RPBE-D3//r2SCAN+rVV10 gives Ta(NMe2)5 adsorbed on bare InP(110) (adsorbed without dissociation, 0.68/nm²) (remark: the same calculation in r2SCAN+rVV10 missed its lab check) an adsorbate binding energy E_b (more negative = stronger binding) of -0.92 eV.
ωB97M-V//PBE0-D3(BJ) gives the gas-phase reaction Ge(NEtMe)4 → Ge(NEtMe)3 + NEtMe (remark: not checked against measurements) a bond dissociation energy at 298 K (as an enthalpy) of 313.3 kJ mol⁻¹, a free energy change ΔG for the reaction at 298 K, 1 bar of 245 kJ mol⁻¹, a free energy change ΔG for the reaction at 500 K, 1 bar of 199 kJ mol⁻¹ and a free energy change ΔG for the reaction at 700 K, 1 bar of 154 kJ mol⁻¹.
optB88-vdW//r2SCAN+rVV10 gives the reaction [CH3O3S]* + Ru(EtCp)2 → EtCp* + [CH3O3S]Ru(EtCp) (Ru(EtCp)2 = bis(ethylcyclopentadienyl)ruthenium) at a full inhibitor layer of methanesulfonic acid (bound by MeSO3H → CH3SO3* + ½ H2; 5.4 per nm²) on bare copper(111) (1.48 nm² supercell) (remark: not checked against measurements; a surface atom is drawn up, over an unknown barrier; the reference layer relaxed to a lower form) a ΔE, separated reactants → separated products of 2.54 eV.
harmonic transition-state theory on rev-vdW-DF2 gives Ru(acac)(CO)2* → Ru(CO)2* + acac* on Ru(10-15) (acac: acetylacetonate) (remark: this method missed its lab check on barriers; the barrier may be far too high, as the path may not begin at the reactant's lowest pose; DFT didn't follow the whole path) a 200 °C forward rate constant, log10(k/s⁻¹) of 4.5, a 300 °C forward rate constant, log10(k/s⁻¹) of 6.0, a 400 °C forward rate constant, log10(k/s⁻¹) of 7.1 and a log10 of the site-normalized backward rate constant in s⁻¹ at unit coverages, 300 °C of 1.6.
r2SCAN predicts that interstitial H in amorphous InGaZnO4 of low density (4.75 g/cm³) (168-atom sample no. 5) (remark: a learned potential made the glass; the activation energy is too high, to judge by measurements) has a long-range diffusion barrier relative to the most stable site, q = +1 of 1.58 eV.
RPBE predicts that Mo-doped Σ5 (210)[001] symmetric tilt grain boundary of bcc W (one impurity atom per 0.90 nm²) (remark: only its sign in r2SCAN was checked against measurements) has a Rice-Wang change in work of separation per solute atom, solute at its most stable site on either fracture surface (negative if embrittling) of -0.34 eV.
PBEsol predicts that a 4-atom gold cluster on the bare (0001) face of β-Si3N4 (before reaction with the surface) (remark: the same calculation in r2SCAN+rVV10 missed its lab check; the surface is metastable, as it has a lower form; the flat form isn't level) has an energy of the heaped or upright form less the flat-lying form of -0.08 eV.
r2SCAN+rVV10 predicts that a C atom (bonded to 3 H and O) of intact adsorbed SiMe3(OMe) on hydroxylated m-HfO2(-111) with terminal and bridging OH coverages of 2.3 and 2.3 nm⁻² (at a coverage of 0.76/nm²) (remark: at best metastable, as a reacted form is lower) has a shortest C–H bond length of 1.08 Å, a max. C-H bond distance of 1.09 Å, a d_C-O of 1.45 Å and a Δz above the uppermost heavy atom of the adsorbate-free surface of 1.4 Å.